Calculated properties

crystal  case  functional  conduction band minimum below the vacuum level [eV]
CdI2-type HfS₂  nanosheet, N = 2 layers  LDA  5.58